Within r2SCAN+D4, C2N2Se3 (space group Pnma) (remark: doubtful: it includes the strain energy of another functional's geometry) is found to have an energy of formation of 0.4 eV/atom.
Within HSE06, C2SiSnTi4 (space group P-6m2) (+0.5% strain applied along the [11-20] axis) is found to have a volume of 14 Å³/atom.
C10H10O4S2 (space group P-1) (pressurized to 2 GPa) was studied in MGGAC, where its theoretical band gap equals 3.3 eV.
O5Pb2Ti2 (space group Pmmm) was studied in HSE06 (remark: doubtful: it includes the strain energy of another functional's geometry), where its energy of formation equals -2.1 eV/atom.
Ca3Ga4Si2 (space group C2/m) was studied in PBEsol, where its energy of formation equals -0.5 eV/atom.
Within rev-vdW-DF2, 2H-vanadium(IV) sulfide (applied [1-100]–[0001] shear of +1.2%) is found to have a density of states within about 0.2 eV of the Fermi level of 0.562 states/eV per atom, a spin polarisation near the Fermi level of -34.79 %, a largest spin moment on one atom of 0.701 μB, an energy relative to the unstrained cell of 0.085 meV/atom and a shear stress of 0.130 GPa.
Within MACE-MPA-0 (machine-learned potential), CdGa4SSb4 (space group R3m) is found to have a lowest optical phonon at the zone centre (negative if imaginary) of 30.06 cm⁻¹.
Within PBEsol, Al2Cd3Sr (space group P6/mmm) (in the SrAg3Al2 lattice) is found to have a bulk modulus of 92 GPa.
AgCuMgZn6 (space group Cm) ((010)-plane biaxial strain: +0.75%) was studied in HSE06, where its density of states within about 0.2 eV of the Fermi level equals 0.218 states/eV per atom.
Within PET-OMat-S+D3(BJ) (machine-learned potential), CoGa2SSe3 (space group P1) (remark: not the ground state) is found to have a bulk modulus of 49 GPa.
Within PBEsol, AlMnRuTi (space group F-43m) (noncoplanar tetrahedral spin state) is found to have a theoretical band gap of 0.0 eV.
Hf3NbN4 (space group C2/c) was studied in PET-OMat-S (machine-learned potential), where its energy of formation equals -1.6 eV/atom.
Within PBEsol, Cd5MgTe6 (space group C222) is found to have a theoretical band gap of 0.9 eV.
2H-copper(I) gallium oxide (space group P63/mmc) (uniaxially strained by +2% along [0001], zero transverse strain) was studied in PBEsol (remark: doubtful), where its hole mass (harmonic mean over directions) equals 3.599 m_e.
Hg2MgSe5Zn2 (space group R3m) was studied in MS0, where its theoretical band gap equals 0.2 eV.
ClI5V2 (space group Amm2) was studied in rev-vdW-DF2, where its volume equals 33 Å³/atom.
Within evGW@r2SCAN, BGaIn2NP3 (space group P1) (+2% (010) biaxial strain, out-of-plane dimension fixed) is found to have a theoretical smallest direct gap of 0.640 eV.
Hf4Mn (space group Ibam) was studied in PBEsol, where its net moment equals 0.1 μB/atom.
C6H18Br2N2Pd (space group C2/m) was studied in rVV10 (remark: doubtful), where its mean electron mass equals 0.65 m_e.
Within r2SCAN+rVV10, I6SnSr2 (space group R-3m) is found to have a volume of 44 Å³/atom.
Cr5CuSe8 (space group F-43m) was studied in r2SCAN-L, where its density of states within about 0.4 eV of the Fermi level equals 0.297 states/eV per atom, its spin polarisation near the Fermi level equals 92.41 % and its largest spin moment on one atom equals 3.454 μB.
Within r2SCANh+SOC, Pb4Sn2S3Se3 (space group Cm) (-1.5% biaxial strain in the (100) plane, other dimensions held) is found to have a theoretical band gap of 0.4 eV.
Ag3MgNi3Sc5 (space group Imm2) was studied in PET-OMat-S (machine-learned potential), where its energy of formation equals -0.3 eV/atom.
Hf5O3Zr (space group R3) was studied in HSE06, where its theoretical band gap equals 0.0 eV.